Simulation summary

1. Ge vacancy near the SiO2/relaxed Si0.25Ge0.75(001) interface, 9.0 Å from interface 2 on the Si0.25Ge0.75 side, at a site with 3 Ge and 1 Si nearest neighbours: r²SCAN (remark: one site in one model; a nearby site is lower; a lower state of another sort isn't counted; not converged with the cell's size; the same calculation in HSE06 missed its lab check) transition level above valence band of Si0.25Ge0.75 (-1/-2) 0.18 eV